Relaxed structures from a DFT study of a neutral Te atom on Si's site in clean Si(001)-2×1, strained by +1.5% in its plane

They can include metastable forms and reference structures, such as a clean host or a free molecule. Learned potentials proposed many of the starting structures, and made any amorphous part.

A slab (H32Si223Te), relaxed in r2SCAN+rVV10 with the first 64 atoms held:
256
Lattice="15.6054 0 0 0 15.6054 0 0 0 30" pbc="T T F"
H 1.144 1.951 6
H 2.758 1.951 6
H 5.045 1.951 6
H 6.659 1.951 6
H 8.946 1.951 6
H 10.56 1.951 6
H 12.848 1.951 6
H 14.462 1.951 6
H 1.144 5.852 6
H 2.758 5.852 6
H 5.045 5.852 6
H 6.659 5.852 6
H 8.946 5.852 6
H 10.56 5.852 6
H 12.848 5.852 6
H 14.462 5.852 6
H 1.144 9.753 6
H 2.758 9.753 6
H 5.045 9.753 6
H 6.659 9.753 6
H 8.946 9.753 6
H 10.56 9.753 6
H 12.848 9.753 6
H 14.462 9.753 6
H 1.144 13.655 6
H 2.758 13.655 6
H 5.045 13.655 6
H 6.659 13.655 6
H 8.946 13.655 6
H 10.56 13.655 6
H 12.848 13.655 6
H 14.462 13.655 6
Si 0 1.951 6.955
Si 3.901 1.951 6.955
Si 7.803 1.951 6.955
Si 11.704 1.951 6.955
Si 0 5.852 6.955
Si 3.901 5.852 6.955
Si 7.803 5.852 6.955
Si 11.704 5.852 6.955
Si 0 9.753 6.955
Si 3.901 9.753 6.955
Si 7.803 9.753 6.955
Si 11.704 9.753 6.955
Si 0 13.655 6.955
Si 3.901 13.655 6.955
Si 7.803 13.655 6.955
Si 11.704 13.655 6.955
Si 0 0 8.3
Si 3.901 0 8.3
Si 7.803 0 8.3
Si 11.704 0 8.3
Si 0 3.901 8.3
Si 3.901 3.901 8.3
Si 7.803 3.901 8.3
Si 11.704 3.901 8.3
Si 0 7.803 8.3
Si 3.901 7.803 8.3
Si 7.803 7.803 8.3
Si 11.704 7.803 8.3
Si 0 11.704 8.3
Si 3.901 11.704 8.3
Si 7.803 11.704 8.3
Si 11.704 11.704 8.3
Si 1.95 0 9.641
Si 5.851 0 9.647
Si 9.754 0 9.64
Si 13.655 0 9.648
Si 1.951 3.898 9.642
Si 5.849 3.882 9.64
Si 9.756 3.883 9.633
Si 13.655 3.898 9.65
Si 1.951 7.803 9.644
Si 5.854 7.803 9.642
Si 9.751 7.802 9.636
Si 1.951 11.708 9.642
Si 5.849 11.724 9.639
Si 9.756 11.722 9.634
Si 13.654 7.803 9.651
Si 13.655 11.707 9.65
Si 1.949 1.948 10.985
Si 5.848 1.944 11.004
Si 9.76 1.944 10.991
Si 13.659 1.948 10.999
Si 1.943 5.85 10.981
Si 5.808 5.841 10.972
Si 9.796 5.842 10.959
Si 13.662 5.85 10.996
Si 1.943 9.756 10.981
Si 5.807 9.765 10.97
Si 9.795 9.763 10.96
Si 13.662 9.755 10.996
Si 1.949 13.657 10.985
Si 5.847 13.661 11.005
Si 9.759 13.661 10.991
Si 13.658 13.657 10.999
Si 7.808 5.629 12.195
Si 7.805 9.978 12.194
Si 0.009 1.949 12.34
Si 3.889 1.944 12.339
Si 7.812 1.929 12.333
Si 11.703 1.944 12.34
Si 0.009 5.848 12.343
Si 3.876 5.837 12.346
Si 11.711 5.839 12.347
Si 0.008 9.757 12.343
Si 3.877 9.768 12.345
Si 11.711 9.766 12.348
Si 0.009 13.657 12.34
Si 3.888 13.661 12.339
Si 7.812 13.677 12.334
Si 11.702 13.661 12.34
Si 0.017 0 13.687
Si 3.89 0 13.692
Si 7.819 0 13.7
Si 11.701 0 13.693
Si 7.813 3.844 13.721
Si 0.011 3.897 13.687
Si 3.876 3.889 13.689
Si 11.702 3.89 13.69
Si 0.018 7.803 13.68
Si 3.834 7.803 13.666
Te 7.824 7.803 13.7
Si 11.758 7.803 13.671
Si 0.01 11.708 13.687
Si 3.876 11.716 13.69
Si 11.702 11.715 13.69
Si 7.813 11.761 13.722
Si 5.853 0.001 15.011
Si 13.664 0 15.011
Si 5.833 3.886 15.011
Si 13.659 3.896 15.014
Si 13.688 7.804 15.025
Si 5.833 11.719 15.011
Si 13.659 11.709 15.014
Si 1.953 0 15.064
Si 9.765 -0.001 15.064
Si 1.942 3.896 15.067
Si 9.768 3.888 15.066
Si 1.932 7.802 15.077
Si 1.942 11.71 15.067
Si 9.768 11.718 15.066
Si 5.619 7.806 15.18
Si 10.015 7.799 15.248
Si 13.66 1.947 16.347
Si 13.664 5.845 16.347
Si 13.663 9.76 16.347
Si 13.66 13.658 16.348
Si 1.951 1.947 16.424
Si 5.851 1.943 16.355
Si 9.76 1.942 16.431
Si 1.949 5.845 16.423
Si 5.844 5.805 16.386
Si 1.948 9.76 16.423
Si 5.844 9.803 16.387
Si 1.951 13.658 16.423
Si 5.85 13.663 16.355
Si 9.759 13.662 16.43
Si 9.771 5.802 16.468
Si 9.771 9.801 16.468
Si 3.938 1.947 17.734
Si 11.753 1.946 17.733
Si 7.766 1.951 17.73
Si 15.568 1.95 17.733
Si 15.569 5.847 17.737
Si 7.767 5.851 17.749
Si 7.766 9.754 17.749
Si 15.568 9.758 17.736
Si 3.938 13.659 17.734
Si 7.766 13.654 17.73
Si 11.752 13.659 17.733
Si 15.569 13.655 17.733
Si 3.924 5.845 17.753
Si 11.772 5.845 17.753
Si 3.923 9.761 17.754
Si 11.771 9.761 17.754
Si 3.935 0 19.081
Si 7.73 0 19.074
Si 11.743 0 19.08
Si 15.535 0 19.076
Si 3.973 3.889 19.088
Si 7.774 3.894 19.084
Si 11.793 3.888 19.088
Si 15.577 3.897 19.08
Si 3.935 7.803 19.086
Si 7.73 7.802 19.086
Si 11.744 7.803 19.086
Si 15.534 7.803 19.075
Si 3.973 11.717 19.089
Si 7.773 11.711 19.084
Si 11.792 11.717 19.088
Si 15.577 11.707 19.08
Si 1.926 0 20.307
Si 9.73 0.001 20.299
Si 1.975 3.898 20.314
Si 9.788 3.9 20.304
Si 1.924 7.802 20.309
Si 9.732 7.804 20.306
Si 1.974 11.705 20.315
Si 9.787 11.705 20.305
Si 5.829 0 20.535
Si 13.635 0 20.539
Si 5.881 3.9 20.541
Si 13.693 3.898 20.546
Si 5.826 7.803 20.542
Si 13.637 7.803 20.542
Si 5.881 11.706 20.54
Si 13.692 11.708 20.546
Si 1.954 1.946 21.619
Si 9.759 1.948 21.61
Si 1.952 5.851 21.615
Si 9.757 5.851 21.61
Si 1.954 9.752 21.616
Si 9.757 9.756 21.612
Si 1.953 13.657 21.618
Si 9.758 13.658 21.609
Si 5.856 1.948 21.926
Si 13.664 1.948 21.93
Si 5.855 5.851 21.927
Si 13.663 5.851 21.928
Si 5.855 9.755 21.926
Si 13.663 9.755 21.929
Si 5.856 13.657 21.926
Si 13.664 13.658 21.931
Si 0.127 1.849 23.142
Si 7.929 1.85 23.132
Si 3.787 2.048 23.136
Si 11.59 2.048 23.132
Si 3.783 5.757 23.134
Si 11.589 5.756 23.133
Si 0.126 5.95 23.14
Si 7.927 5.95 23.133
Si 0.126 9.654 23.141
Si 7.926 9.656 23.135
Si 3.785 9.85 23.135
Si 11.589 9.852 23.134
Si 3.786 13.559 23.134
Si 11.588 13.559 23.132
Si 0.127 13.755 23.141
Si 7.929 13.755 23.131
Si 10.717 0.002 23.849
Si 0.996 3.9 23.846
Si 8.802 3.901 23.844
Si 2.913 7.804 23.848
Si 10.715 7.804 23.848
Si 1 11.703 23.843
Si 8.801 11.704 23.844
Si 2.919 0.001 23.852
Si 0.696 -0.001 24.542
Si 8.492 -0.001 24.536
Si 3.221 3.902 24.532
Si 11.026 3.902 24.533
Si 0.689 7.802 24.543
Si 8.49 7.802 24.535
Si 3.224 11.705 24.534
Si 11.025 11.706 24.534

A slab (H32Si223Te), relaxed in r2SCAN+rVV10 with the first 64 atoms held:
256
Lattice="15.6054 0 0 0 15.6054 0 0 0 30" pbc="T T F"
H 1.144 1.951 6
H 2.758 1.951 6
H 5.045 1.951 6
H 6.659 1.951 6
H 8.946 1.951 6
H 10.56 1.951 6
H 12.848 1.951 6
H 14.462 1.951 6
H 1.144 5.852 6
H 2.758 5.852 6
H 5.045 5.852 6
H 6.659 5.852 6
H 8.946 5.852 6
H 10.56 5.852 6
H 12.848 5.852 6
H 14.462 5.852 6
H 1.144 9.753 6
H 2.758 9.753 6
H 5.045 9.753 6
H 6.659 9.753 6
H 8.946 9.753 6
H 10.56 9.753 6
H 12.848 9.753 6
H 14.462 9.753 6
H 1.144 13.655 6
H 2.758 13.655 6
H 5.045 13.655 6
H 6.659 13.655 6
H 8.946 13.655 6
H 10.56 13.655 6
H 12.848 13.655 6
H 14.462 13.655 6
Si 0 1.951 6.955
Si 3.901 1.951 6.955
Si 7.803 1.951 6.955
Si 11.704 1.951 6.955
Si 0 5.852 6.955
Si 3.901 5.852 6.955
Si 7.803 5.852 6.955
Si 11.704 5.852 6.955
Si 0 9.753 6.955
Si 3.901 9.753 6.955
Si 7.803 9.753 6.955
Si 11.704 9.753 6.955
Si 0 13.655 6.955
Si 3.901 13.655 6.955
Si 7.803 13.655 6.955
Si 11.704 13.655 6.955
Si 0 0 8.3
Si 3.901 0 8.3
Si 7.803 0 8.3
Si 11.704 0 8.3
Si 0 3.901 8.3
Si 3.901 3.901 8.3
Si 7.803 3.901 8.3
Si 11.704 3.901 8.3
Si 0 7.803 8.3
Si 3.901 7.803 8.3
Si 7.803 7.803 8.3
Si 11.704 7.803 8.3
Si 0 11.704 8.3
Si 3.901 11.704 8.3
Si 7.803 11.704 8.3
Si 11.704 11.704 8.3
Si 1.951 0 9.641
Si 5.851 0 9.648
Si 9.755 0 9.64
Si 13.655 0 9.648
Si 1.95 3.898 9.642
Si 5.849 3.883 9.64
Si 9.756 3.883 9.632
Si 13.655 3.898 9.649
Si 1.951 7.803 9.643
Si 5.854 7.803 9.643
Si 9.752 7.802 9.636
Si 1.95 11.708 9.641
Si 5.849 11.723 9.639
Si 9.756 11.722 9.633
Si 13.655 11.707 9.65
Si 13.654 7.802 9.651
Si 1.948 1.949 10.985
Si 5.848 1.945 11.004
Si 9.758 1.944 10.991
Si 13.657 1.948 10.999
Si 5.81 5.84 10.972
Si 9.795 5.84 10.957
Si 13.662 5.85 10.996
Si 1.943 5.85 10.981
Si 1.943 9.756 10.981
Si 5.809 9.767 10.97
Si 9.794 9.765 10.959
Si 13.661 9.755 10.996
Si 1.948 13.657 10.985
Si 5.848 13.661 11.004
Si 9.758 13.66 10.99
Si 13.657 13.656 10.999
Si 7.811 5.612 12.188
Si 7.807 9.993 12.188
Si 0.008 1.948 12.34
Si 3.889 1.945 12.339
Si 7.811 1.926 12.335
Si 11.701 1.945 12.34
Si 0.009 5.848 12.343
Si 3.878 5.838 12.344
Si 11.709 5.839 12.345
Si 0.008 9.756 12.343
Si 3.878 9.767 12.344
Si 11.709 9.766 12.346
Si 0.009 13.657 12.339
Si 3.888 13.661 12.339
Si 7.811 13.678 12.335
Si 11.701 13.66 12.339
Si 0.009 -0.001 13.688
Si 3.883 0 13.69
Si 7.812 -0.001 13.701
Si 11.692 0 13.691
Si 7.82 3.84 13.719
Si 0.016 3.897 13.685
Si 3.883 3.891 13.69
Si 11.706 3.891 13.691
Si 0.01 7.802 13.682
Si 3.828 7.803 13.665
Te 7.816 7.802 13.693
Si 11.746 7.802 13.668
Si 0.015 11.707 13.685
Si 3.883 11.715 13.69
Si 11.705 11.715 13.691
Si 7.819 11.765 13.719
Si 5.842 0 15.01
Si 13.653 0 15.01
Si 5.843 3.887 15.01
Si 13.666 3.896 15.013
Si 13.674 7.803 15.023
Si 5.843 11.719 15.011
Si 13.666 11.709 15.013
Si 1.945 0 15.062
Si 9.756 -0.001 15.065
Si 1.948 3.896 15.065
Si 9.773 3.887 15.068
Si 1.925 7.802 15.075
Si 1.948 11.709 15.065
Si 9.773 11.718 15.067
Si 5.613 7.805 15.179
Si 9.995 7.799 15.24
Si 13.656 1.947 16.347
Si 13.66 5.846 16.346
Si 13.659 9.76 16.347
Si 13.656 13.658 16.348
Si 1.949 1.947 16.423
Si 5.851 1.943 16.354
Si 9.758 1.942 16.432
Si 1.947 5.845 16.422
Si 5.844 5.806 16.385
Si 1.947 9.759 16.422
Si 5.843 9.801 16.386
Si 1.949 13.658 16.423
Si 5.85 13.663 16.355
Si 9.758 13.662 16.432
Si 9.769 5.803 16.468
Si 9.769 9.799 16.466
Si 3.937 1.949 17.732
Si 7.764 1.949 17.732
Si 11.75 1.948 17.735
Si 15.566 1.948 17.73
Si 15.566 5.85 17.735
Si 15.566 9.755 17.734
Si 3.937 13.655 17.732
Si 7.764 13.657 17.732
Si 11.75 13.656 17.736
Si 15.566 13.657 17.73
Si 3.923 5.841 17.751
Si 11.77 5.84 17.756
Si 7.765 5.854 17.752
Si 3.921 9.763 17.752
Si 7.765 9.752 17.75
Si 11.768 9.763 17.755
Si 3.98 -0.001 19.075
Si 7.772 0 19.081
Si 11.78 -0.001 19.081
Si 15.572 0 19.078
Si 3.931 3.889 19.092
Si 7.732 3.893 19.084
Si 11.745 3.888 19.095
Si 15.527 3.897 19.074
Si 3.981 7.802 19.079
Si 7.773 7.803 19.094
Si 11.781 7.802 19.086
Si 15.572 7.802 19.077
Si 3.929 11.715 19.092
Si 7.73 11.712 19.084
Si 11.743 11.715 19.095
Si 15.527 11.708 19.074
Si 1.979 0.001 20.298
Si 9.781 0 20.308
Si 1.915 3.898 20.306
Si 9.731 3.9 20.313
Si 1.979 7.803 20.299
Si 9.784 7.803 20.317
Si 1.915 11.709 20.306
Si 9.73 11.706 20.314
Si 5.88 -0.001 20.537
Si 13.684 -0.001 20.541
Si 5.827 3.899 20.544
Si 13.637 3.895 20.547
Si 5.878 7.802 20.545
Si 13.686 7.801 20.544
Si 5.826 11.705 20.543
Si 13.636 11.707 20.546
Si 1.948 1.947 21.615
Si 9.755 1.948 21.617
Si 9.755 5.849 21.619
Si 1.951 5.853 21.611
Si 1.952 9.754 21.609
Si 9.755 9.756 21.62
Si 1.948 13.661 21.614
Si 9.753 13.658 21.619
Si 5.858 1.946 21.929
Si 13.656 1.946 21.935
Si 13.655 5.849 21.931
Si 5.857 5.85 21.931
Si 5.857 9.753 21.931
Si 13.654 9.754 21.931
Si 5.858 13.657 21.929
Si 13.654 13.656 21.933
Si 3.784 1.849 23.135
Si 11.583 1.85 23.14
Si 0.122 2.044 23.143
Si 7.927 2.044 23.139
Si 0.121 5.75 23.139
Si 7.927 5.754 23.14
Si 11.585 5.944 23.14
Si 3.782 5.952 23.135
Si 3.782 9.652 23.136
Si 11.585 9.659 23.141
Si 0.123 9.847 23.137
Si 7.926 9.851 23.141
Si 0.12 13.56 23.142
Si 7.925 13.558 23.142
Si 3.784 13.755 23.134
Si 11.583 13.753 23.14
Si 10.713 3.898 23.85
Si 8.794 7.802 23.85
Si 10.713 11.705 23.85
Si 0.999 -0.002 23.868
Si 2.91 3.9 23.854
Si 1 7.798 23.859
Si 2.915 11.704 23.857
Si 8.798 15.603 23.852
Si 3.229 -0.001 24.545
Si 11.024 -0.001 24.547
Si 0.686 3.898 24.542
Si 8.487 3.898 24.541
Si 3.226 7.802 24.547
Si 11.02 7.802 24.536
Si 0.69 11.702 24.53
Si 8.488 11.703 24.544

A slab (H32Si223Te), relaxed in r2SCAN+rVV10 with the first 64 atoms held:
256
Lattice="15.6054 0 0 0 15.6054 0 0 0 30" pbc="T T F"
H 1.144 1.951 6
H 2.758 1.951 6
H 5.045 1.951 6
H 6.659 1.951 6
H 8.946 1.951 6
H 10.56 1.951 6
H 12.848 1.951 6
H 14.462 1.951 6
H 1.144 5.852 6
H 2.758 5.852 6
H 5.045 5.852 6
H 6.659 5.852 6
H 8.946 5.852 6
H 10.56 5.852 6
H 12.848 5.852 6
H 14.462 5.852 6
H 1.144 9.753 6
H 2.758 9.753 6
H 5.045 9.753 6
H 6.659 9.753 6
H 8.946 9.753 6
H 10.56 9.753 6
H 12.848 9.753 6
H 14.462 9.753 6
H 1.144 13.655 6
H 2.758 13.655 6
H 5.045 13.655 6
H 6.659 13.655 6
H 8.946 13.655 6
H 10.56 13.655 6
H 12.848 13.655 6
H 14.462 13.655 6
Si 0 1.951 6.955
Si 3.901 1.951 6.955
Si 7.803 1.951 6.955
Si 11.704 1.951 6.955
Si 0 5.852 6.955
Si 3.901 5.852 6.955
Si 7.803 5.852 6.955
Si 11.704 5.852 6.955
Si 0 9.753 6.955
Si 3.901 9.753 6.955
Si 7.803 9.753 6.955
Si 11.704 9.753 6.955
Si 0 13.655 6.955
Si 3.901 13.655 6.955
Si 7.803 13.655 6.955
Si 11.704 13.655 6.955
Si 0 0 8.3
Si 3.901 0 8.3
Si 7.803 0 8.3
Si 11.704 0 8.3
Si 0 3.901 8.3
Si 3.901 3.901 8.3
Si 7.803 3.901 8.3
Si 11.704 3.901 8.3
Si 0 7.803 8.3
Si 3.901 7.803 8.3
Si 7.803 7.803 8.3
Si 11.704 7.803 8.3
Si 0 11.704 8.3
Si 3.901 11.704 8.3
Si 7.803 11.704 8.3
Si 11.704 11.704 8.3
Si 1.951 0 9.639
Si 5.852 0 9.646
Si 9.754 0 9.638
Si 13.654 0 9.646
Si 1.951 3.901 9.639
Si 5.852 3.901 9.646
Si 9.753 3.901 9.639
Si 13.654 3.901 9.646
Si 1.951 7.803 9.639
Si 5.852 7.803 9.646
Si 9.754 7.803 9.639
Si 13.655 7.803 9.646
Si 1.951 11.704 9.639
Si 5.852 11.704 9.646
Si 9.753 11.704 9.639
Si 13.654 11.704 9.646
Si 1.951 1.95 10.979
Si 5.853 1.951 10.992
Si 9.754 1.95 10.979
Si 13.655 1.95 10.993
Si 1.951 5.852 10.978
Si 5.852 5.852 10.992
Si 9.753 5.852 10.978
Si 13.654 5.852 10.992
Si 1.951 9.754 10.979
Si 5.853 9.753 10.993
Si 9.753 9.754 10.979
Si 13.654 9.753 10.993
Si 1.95 13.655 10.98
Si 5.852 13.655 10.993
Si 9.753 13.655 10.979
Si 13.653 13.655 10.992
Si 0.009 1.949 12.329
Si 7.812 1.949 12.329
Si 3.894 1.95 12.328
Si 11.695 1.95 12.33
Si 0.008 5.852 12.328
Si 3.893 5.852 12.328
Si 7.812 5.852 12.329
Si 11.695 5.852 12.329
Si 0.008 9.754 12.329
Si 3.894 9.754 12.329
Si 7.811 9.753 12.329
Si 11.695 9.755 12.33
Si 0.006 13.655 12.328
Si 3.894 13.655 12.329
Si 7.812 13.655 12.329
Si 11.695 13.655 12.33
Si 0.009 -0.001 13.673
Si 3.89 0.001 13.674
Si 7.813 -0.001 13.675
Si 11.688 0 13.674
Si 0.014 3.901 13.671
Si 3.892 3.901 13.672
Si 7.82 3.9 13.672
Si 11.695 3.901 13.674
Si 0.008 7.802 13.672
Si 3.886 7.803 13.671
Si 7.812 7.802 13.673
Si 11.687 7.803 13.672
Si 0.012 11.705 13.672
Si 3.893 11.705 13.673
Si 7.819 11.704 13.673
Si 11.694 11.705 13.675
Si 5.851 -0.001 14.994
Si 9.75 -0.001 15.047
Si 13.65 0 14.99
Si 1.954 3.9 15.041
Si 5.858 3.899 14.987
Si 9.758 3.9 15.045
Si 13.659 3.9 14.99
Si 1.947 7.803 15.041
Si 5.847 7.804 14.989
Si 9.749 7.804 15.044
Si 13.649 7.803 14.988
Si 1.952 11.707 15.039
Si 5.858 11.707 14.989
Si 9.756 11.706 15.046
Si 13.656 11.705 14.993
Si 1.949 15.603 15.04
Si 13.654 1.95 16.323
Si 5.858 1.952 16.324
Si 5.852 5.849 16.317
Si 13.653 5.853 16.32
Si 5.851 9.756 16.32
Si 13.648 9.751 16.322
Si 5.858 13.653 16.328
Si 13.654 13.657 16.325
Si 1.948 1.947 16.393
Si 9.756 1.95 16.402
Si 1.948 5.851 16.395
Si 9.755 5.851 16.399
Si 1.944 9.757 16.391
Si 9.751 9.754 16.4
Si 1.957 13.655 16.399
Si 9.755 13.655 16.405
Si 3.94 1.94 17.694
Si 7.767 1.948 17.712
Si 11.747 1.946 17.709
Si 15.565 1.947 17.703
Si 3.942 5.849 17.697
Si 7.76 5.851 17.7
Si 11.745 5.85 17.706
Si 15.564 5.853 17.701
Si 3.935 9.768 17.691
Si 7.759 9.759 17.705
Si 11.74 9.755 17.709
Si 15.56 9.755 17.7
Si 3.948 13.65 17.709
Si 7.766 13.653 17.714
Si 11.746 13.657 17.71
Si 15.571 13.66 17.699
Si 3.923 3.891 19.033
Si 15.521 3.9 19.04
Si 3.961 7.814 19.019
Si 7.761 7.801 19.039
Si 15.559 7.804 19.045
Si 15.53 11.709 19.036
Si 3.992 15.603 19.047
Si 7.777 0 19.059
Si 11.781 0 19.058
Si 15.574 -0.001 19.051
Si 7.736 3.907 19.05
Si 11.746 3.9 19.051
Si 11.774 7.799 19.051
Si 3.947 11.702 19.061
Si 7.733 11.701 19.06
Si 11.738 11.706 19.053
Si 9.783 0.006 20.29
Si 1.915 3.894 20.261
Si 9.736 3.879 20.284
Si 1.972 7.811 20.255
Si 9.765 7.829 20.274
Si 1.921 11.704 20.263
Si 9.733 11.694 20.285
Si 1.99 15.603 20.263
Si 5.887 -0.001 20.518
Si 13.686 -0.001 20.514
Si 5.818 3.855 20.488
Si 13.633 3.898 20.514
Si 13.672 7.803 20.515
Si 5.856 7.856 20.477
Si 5.838 11.694 20.531
Si 13.638 11.713 20.497
Si 9.893 5.855 21.523
Si 1.958 1.947 21.581
Si 9.783 1.944 21.616
Si 1.925 5.855 21.556
Si 1.957 9.754 21.579
Si 9.728 9.758 21.608
Si 1.957 13.654 21.58
Si 9.756 13.651 21.588
Si 5.657 5.863 21.755
Si 5.874 1.938 21.93
Si 13.659 1.949 21.905
Si 13.651 5.85 21.905
Si 5.889 9.753 21.948
Si 13.673 9.766 21.882
Si 5.864 13.654 21.912
Si 13.658 13.652 21.902
Si 3.789 1.838 23.123
Si 11.599 1.886 23.118
Si 0.125 2.049 23.113
Si 7.956 2.041 23.141
Si 0.116 5.75 23.113
Si 3.717 5.962 23.125
Si 3.788 9.648 23.114
Si 11.611 9.72 23.086
Si 0.125 9.861 23.114
Si 0.125 13.552 23.114
Si 7.932 13.552 23.126
Si 3.788 13.754 23.117
Si 11.59 13.754 23.114
Te 7.899 5.872 23.188
Si 11.593 5.862 23.157
Si 7.974 9.737 23.161
Si 2.889 3.881 23.844
Si 0.993 7.807 23.842
Si 2.908 11.702 23.844
Si 10.688 11.724 23.844
Si 1.004 15.602 23.845
Si 8.826 15.596 23.829
Si 10.846 3.859 24.137
Si 10.815 7.829 24.222
Si 11.044 0.009 24.482
Si 0.668 3.899 24.526
Si 3.216 7.815 24.543
Si 0.682 11.706 24.527
Si 8.475 11.673 24.473
Si 3.229 15.598 24.533
Si 8.52 3.756 24.763
Si 8.46 7.986 24.762
